Simulation summary

compound & symmetry & system & theory & result \\
\hline
orthorhombic Zr2BC & Cmcm & - & r2SCAN meta-GGA & interband ε2 (3 eV) 13; interband ε2 (5 eV) 8.9 \\
rhombohedral Ra4CaS5 & R-3m & - & r2SCAN+rVV10 & field gradient Vzz (Ca) 1.51 ×10²¹ V/m²; field gradient's asymmetry (Ca) 0.00; quadrupole coupling size (Ca) 1.49 MHz; highest NQR line (Ca) 0.320 MHz \\
D019 TiAl3 & - & - & r2SCAN meta-GGA & mean Bader charge (Ti) 0.85 e; mean Bader charge (Al) -0.28 e \\
CaSbO(AsO4) & P212121 & 121Sb Mössbauer spectrum & r2SCAN meta-GGA & isomer shift against InSb (Sb) -5.05 mm/s; quadrupole coupling (Sb) 23.85 mm/s; field gradient Vzz (Sb) -54.4 ×10²¹ V/m²; field gradient's asymmetry (Sb) 0.24 \\
ScMoCr4 & F-43m & - & r2SCAN meta-GGA & field gradient Vzz (Sc) 0.00 ×10²¹ V/m²; field gradient Vzz (Mo) 0.00 ×10²¹ V/m²; field gradient Vzz (Cr) -2.27 ×10²¹ V/m²; field gradient's asymmetry (Cr) 0.00; quadrupole coupling size (Cr) 8.22 MHz; highest NQR line (Cr) 4.11 MHz \\
tetragonal Rh4Pt2In2B & I4/mmm & - & r2SCAN meta-GGA & unscreened plasma energy of free electrons 4.48 eV; least unscreened plasma energy over polarisations 4.29 eV; plasmonic quality −ε1/ε2 at 633 nm 0.19; sunlight absorbed by an opaque piece 37 %; daylight through a 10 nm film 17 %; mean interband ε2 from 800 to 2500 nm 38 \\
monoclinic C3H5NO3 & P21/c & - & r2SCAN+rVV10 & hole mass (at 11° from the normal to the bc plane) 3.5 m_e; hole mass (at 11° from c) 5.2 m_e; hole mass (along b) 6.5 m_e \\
T-La2CuO4 & I4/mmm & - & r2SCAN meta-GGA & electron density of states mass 3.7 m_e; effective density of conduction states at 300 K 1.8e+20 per cm³; distance to the next conduction band of its spin 2.34 eV; hole mass 1.4 m_e; hole density of states mass 4.0 m_e; effective density of valence states at 300 K 2e+20 per cm³ \\
tetragonal WNi6Ag & P4/mmm & - & r2SCAN meta-GGA & states at the Fermi level per eV per atom of its element (W 5d) 0.31; states at the Fermi level per eV per atom of its element (Ni 3d) 0.47; states at the Fermi level per eV per atom of its element (Ag 4d) 0.14 \\
triclinic Zr6ZnO & P-1 & - & r2SCAN meta-GGA & interband ε2 (0.5 eV) 59; interband ε2 (0.75 eV) 47; interband ε2 (1 eV) 37; interband ε2 (1.25 eV) 32; interband ε2 (1.5 eV) 29; interband ε2 (2 eV) 25 \\
CaIrO3-type MgSiO3 & - & - & r2SCAN meta-GGA & mean Bader basin volume (Mg) 4.5 Å³; mean Bader basin volume (Si) 2.5 Å³; mean Bader basin volume (O) 11.2 Å³ \\
Sr3Pd4In7 & C2/m & - & r2SCAN meta-GGA & formation energy -0.65 eV/atom \\
CuZnCr4Se8 & F-43m & - & r2SCAN meta-GGA & plasma frequency 1.69 eV; rms Fermi velocity 2.51 ×10⁵ m/s; resistivity times mean free path 45.1 ×10⁻¹⁶ Ω m²; spin polarisation of current 55 % \\
orthorhombic MgCo2B2 & Fddd & - & r2SCAN meta-GGA & quadrupole coupling size (Co) 42.3 MHz; highest NQR line (Co) 8.98 MHz; field gradient Vzz (B) 1.56 ×10²¹ V/m²; field gradient's asymmetry (B) 0.81; quadrupole coupling size (B) 1.53 MHz; highest NQR line (B) 0.843 MHz \\
monoclinic La2Mg3Ru2 & C2/m & - & r2SCAN meta-GGA & reflectance (450 nm) 57 %; reflectance (550 nm) 58 %; reflectance (633 nm) 58 %; reflectance (650 nm) 59 % \\
monoclinic V3MoRu & C2/m & - & r2SCAN meta-GGA & nearest neighbours (V–Ru) 2.57 Å; nearest neighbours (V–V) 2.58 Å; nearest neighbours (V–Mo) 2.59 Å \\